First-principles data

Within r2SCAN+rVV10, an orthorhombic W2C(010)/cubic Nb3Pt(110) stack is found to have a W_sep of 5.28 J/m² and a minimum interfacial distance of 2.13 angstrom.